Q: What does r2SCAN+rVV10 give for wurtzite HgSe (P63mc)?
A: The reflectance at 450 nm is 30 %, the reflectance at 550 nm is 30 %, the reflectance at 633 nm is 29 % and the reflectance at 650 nm is 28 %.

Task: estimate the r2SCAN+rVV10 result for monoclinic As3 La6 Se1 Te2 (C2/m).
Answer: reflectance at 450 nm 28 %, reflectance at 550 nm 27 %, reflectance at 633 nm 20 % and reflectance at 650 nm 18 %

Q: What does DFT-r2SCAN give for tetragonal Pt1 Rh2 W1 (I4/mmm)?
A: The reflectance at 450 nm is 65 %, the reflectance at 550 nm is 64 %, the reflectance at 633 nm is 61 % and the reflectance at 650 nm is 60 %.

Task: estimate the DFT-r2SCAN result for orthorhombic Ge3 In8 Sr3 (Immm).
Answer: reflectance at 450 nm 67 %, reflectance at 550 nm 66 %, reflectance at 633 nm 66 % and reflectance at 650 nm 66 %